Within harmonic transition-state theory on r2SCAN+rVV10//rev-vdW-DF2, the reaction Ru(dmbd)* → Ru* + dmbd* on Al/Ru-terminated RuAl(110) (dmbd: 2,3-dimethylbutadiene) (remark: the same calculation in rev-vdW-DF2 missed its lab check on barriers; a much lower path may exist; DFT didn't follow the whole path; the slab's lower magnetic state isn't used) is found to have a log₁₀ of the forward rate constant k_f (s⁻¹) at 200 °C of -0.7, a log₁₀ of the forward rate constant k_f (s⁻¹) at 300 °C of 1.2, a log₁₀ of the forward rate constant k_f (s⁻¹) at 400 °C of 2.6 and a log10 k_b (s⁻¹ per site, unit coverages) at 300 °C of 4.2.

Within harmonic transition-state theory on RPBE//rev-vdW-DF2, the dissociation of adsorbed NH3 into adsorbed NH2 and H on Cl-precovered Mo(321) (7.2 Cl atoms per nm²) (periodic surface cell of 1.11 square nanometres) is found to have a log₁₀ of the forward rate constant k_f (s⁻¹) at 200 °C of 1.5, a log₁₀ of the forward rate constant k_f (s⁻¹) at 300 °C of 3.4, a log₁₀ of the forward rate constant k_f (s⁻¹) at 400 °C of 4.8 and a log10 k_b (s⁻¹ per site, unit coverages) at 300 °C of -0.4.

Within harmonic transition-state theory on rev-vdW-DF2, the elementary step CH2NH2* → CH2NH* + H* on the Al/Cu-terminated η2-CuAl(001) surface, with cell axes ordered b < c < a (remark: this method missed its lab check on barriers) is found to have a log₁₀ of the forward rate constant k_f (s⁻¹) at 200 °C of 3.2, a log₁₀ of the forward rate constant k_f (s⁻¹) at 300 °C of 5.0, a log₁₀ of the forward rate constant k_f (s⁻¹) at 400 °C of 6.2 and a log10 k_b (s⁻¹ per site, unit coverages) at 300 °C of 5.4.

Within harmonic transition-state theory on rev-vdW-DF2, AlH3(N(CH3)3)* → AlH3* + N(CH3)3* on Ru(0001) precovered with 13.8 Al per nm² (periodic surface cell of 1.02 square nanometres) (remark: this method missed its lab check on clean surfaces' barriers; an adsorbed state may be short-lived; the surface itself rearranges; no saddle, as the path falls straight to the products; may be too fast, as any rise to the separated fragments isn't counted) is found to have a log₁₀ of the forward rate constant k_f (s⁻¹) at 200 °C of 10.9, a log₁₀ of the forward rate constant k_f (s⁻¹) at 300 °C of 11.2 and a log₁₀ of the forward rate constant k_f (s⁻¹) at 400 °C of 11.4.